Calculated properties

1. B–Y pair (neutral atoms, isolated), most stable electronic state found: scalar-relativistic r2SCAN energy of the next electron configuration found above the lowest (0.45 Å apart) 0.97 eV, energy of the next electron configuration found above the lowest (1.5 Å apart) 0.73 eV, energy of the next electron configuration found above the lowest (1.6 Å apart) 0.46 eV, energy of the next electron configuration found above the lowest (2 Å apart) 0.43 eV
2. Kr–Re pair (neutral atoms, isolated), most stable electronic state found: scalar-relativistic r2SCAN energy of the next electron configuration found above the lowest (2.6 Å apart) 0.84 eV, energy of the next electron configuration found above the lowest (2.8 Å apart) 0.91 eV
3. Nb–Hf pair (neutral atoms, isolated), most stable electronic state found: scalar-relativistic r2SCAN energy of the next electron configuration found above the lowest (1.8 Å apart) 0.51 eV, energy of the next electron configuration found above the lowest (2 Å apart) 0.39 eV, energy of the next electron configuration found above the lowest (2.2 Å apart) 0.13 eV
4. Sr–Pd pair (neutral atoms, isolated), most stable electronic state found: scalar-relativistic r2SCAN energy of the next electron configuration found above the lowest (0.8 Å apart) 0.51 eV, energy of the next electron configuration found above the lowest (1.2 Å apart) 0.97 eV, energy of the next electron configuration found above the lowest (1.3 Å apart) 0.94 eV, energy of the next electron configuration found above the lowest (1.4 Å apart) 0.96 eV, energy of the next electron configuration found above the lowest (1.5 Å apart) 0.97 eV, energy of the next electron configuration found above the lowest (1.6 Å apart) 0.94 eV
5. Ni–Zn pair (neutral atoms, isolated), most stable electronic state found: scalar-relativistic r2SCAN energy of the next electron configuration found above the lowest (0.8 Å apart) 0.01 eV, energy of the next electron configuration found above the lowest (0.9 Å apart) 0.33 eV, energy of the next electron configuration found above the lowest (1 Å apart) 0.14 eV, energy of the next electron configuration found above the lowest (1.1 Å apart) 0.19 eV, energy of the next electron configuration found above the lowest (1.2 Å apart) 0.20 eV, energy of the next electron configuration found above the lowest (1.3 Å apart) 0.34 eV
6. an isolated pair of neutral Ti and W atoms, lowest electronic state found: scalar-relativistic r2SCAN energy of the next electron configuration found above the lowest (0.3 Å apart) 0.82 eV, energy of the next electron configuration found above the lowest (0.35 Å apart) 0.42 eV, energy of the next electron configuration found above the lowest (1.4 Å apart) 0.36 eV, energy of the next electron configuration found above the lowest (1.5 Å apart) 0.07 eV, energy of the next electron configuration found above the lowest (1.6 Å apart) 0.75 eV, energy of the next electron configuration found above the lowest (1.8 Å apart) 0.34 eV
7. Ne–Y pair (neutral atoms, isolated), most stable electronic state found: scalar-relativistic r2SCAN energy of the next electron configuration found above the lowest (1.8 Å apart) 0.26 eV, energy of the next electron configuration found above the lowest (2 Å apart) 0.06 eV, energy of the next electron configuration found above the lowest (2.2 Å apart) 0.05 eV, energy of the next electron configuration found above the lowest (2.4 Å apart) 0.10 eV, energy of the next electron configuration found above the lowest (2.6 Å apart) 0.12 eV, energy of the next electron configuration found above the lowest (2.8 Å apart) 0.11 eV
8. Ca–Sb pair (neutral atoms, isolated), most stable electronic state found: scalar-relativistic r2SCAN energy of the next electron configuration found above the lowest (2.4 Å apart) 0.20 eV, energy of the next electron configuration found above the lowest (2.6 Å apart) 0.59 eV
9. Ba–Au pair (neutral atoms, isolated), most stable electronic state found: scalar-relativistic r2SCAN energy of the next electron configuration found above the lowest (1 Å apart) 0.12 eV, energy of the next electron configuration found above the lowest (1.1 Å apart) 0.42 eV, energy of the next electron configuration found above the lowest (1.2 Å apart) 0.58 eV, energy of the next electron configuration found above the lowest (1.3 Å apart) 0.64 eV, energy of the next electron configuration found above the lowest (1.4 Å apart) 0.61 eV, energy of the next electron configuration found above the lowest (1.5 Å apart) 0.52 eV
10. an isolated pair of neutral Ne and Tc atoms, lowest electronic state found: scalar-relativistic r2SCAN energy of the next electron configuration found above the lowest (1.5 Å apart) 0.45 eV, energy of the next electron configuration found above the lowest (1.6 Å apart) 0.18 eV, energy of the next electron configuration found above the lowest (1.8 Å apart) 0.20 eV, energy of the next electron configuration found above the lowest (2 Å apart) 0.19 eV, energy of the next electron configuration found above the lowest (2.2 Å apart) 0.18 eV, energy of the next electron configuration found above the lowest (2.4 Å apart) 0.17 eV
11. an isolated pair of neutral Li and O atoms, lowest electronic state found: scalar-relativistic r2SCAN energy of the next electron configuration found above the lowest (1.3 Å apart) 0.56 eV
12. K–Ni pair (neutral atoms, isolated), most stable electronic state found: scalar-relativistic r2SCAN energy of the next electron configuration found above the lowest (0.25 Å apart) 0.40 eV, energy of the next electron configuration found above the lowest (0.35 Å apart) 0.61 eV, energy of the next electron configuration found above the lowest (0.4 Å apart) 0.08 eV, energy of the next electron configuration found above the lowest (0.6 Å apart) 0.33 eV, energy of the next electron configuration found above the lowest (1.8 Å apart) 0.91 eV, energy of the next electron configuration found above the lowest (2 Å apart) 0.07 eV
13. an isolated pair of neutral Ni and Nb atoms, lowest electronic state found: scalar-relativistic r2SCAN energy of the next electron configuration found above the lowest (0.35 Å apart) 0.92 eV, energy of the next electron configuration found above the lowest (0.45 Å apart) 0.04 eV, energy of the next electron configuration found above the lowest (0.5 Å apart) 0.46 eV, energy of the next electron configuration found above the lowest (0.6 Å apart) 0.18 eV, energy of the next electron configuration found above the lowest (0.7 Å apart) 0.20 eV, energy of the next electron configuration found above the lowest (0.8 Å apart) 0.38 eV
14. He–La pair (neutral atoms, isolated), most stable electronic state found: scalar-relativistic r2SCAN energy of the next electron configuration found above the lowest (0.4 Å apart) 0.46 eV, energy of the next electron configuration found above the lowest (0.45 Å apart) 0.23 eV, energy of the next electron configuration found above the lowest (0.5 Å apart) 0.04 eV, energy of the next electron configuration found above the lowest (0.6 Å apart) 0.28 eV, energy of the next electron configuration found above the lowest (0.7 Å apart) 0.87 eV, energy of the next electron configuration found above the lowest (0.8 Å apart) 0.93 eV
15. an isolated pair of neutral La and Hf atoms, lowest electronic state found: scalar-relativistic r2SCAN energy of the next electron configuration found above the lowest (1.4 Å apart) 0.44 eV, energy of the next electron configuration found above the lowest (1.5 Å apart) 0.07 eV, energy of the next electron configuration found above the lowest (1.6 Å apart) 0.29 eV, energy of the next electron configuration found above the lowest (1.8 Å apart) 0.23 eV, energy of the next electron configuration found above the lowest (2 Å apart) 0.14 eV, energy of the next electron configuration found above the lowest (2.2 Å apart) 0.29 eV
16. an isolated pair of neutral Be and Cs atoms, lowest electronic state found: scalar-relativistic r2SCAN energy of the next electron configuration found above the lowest (0.2 Å apart) 0.49 eV, energy of the next electron configuration found above the lowest (0.25 Å apart) 0.06 eV, energy of the next electron configuration found above the lowest (0.3 Å apart) 0.60 eV, energy of the next electron configuration found above the lowest (0.45 Å apart) 0.68 eV, energy of the next electron configuration found above the lowest (0.5 Å apart) 0.23 eV, energy of the next electron configuration found above the lowest (0.6 Å apart) 0.83 eV